Simulation summary

HfTiN2O in Cm, +3.38% [100]/[010] shear strain
functional: PBEsol
remark: doubtful: the cells may differ in a second way, such as a distortion that only some of them made, so their differences needn't come from the stated change
mean distance to the nearest neighbour: 2.001 Å
shortest distance from Ti to its first shell of neighbours: 1.847 Å
longest distance from Ti to its first shell of neighbours: 2.288 Å